Computed values

compound; space group; functional; shear modulus μ [GPa]; modulus of elasticity [GPa]
hexagonal Ru3Hf3Ge2P; P-62m, No. 189; r2SCAN meta-GGA; 110; 281
triclinic TlSbSe2; P-1, No. 2; r²SCAN+rVV10; 11; 28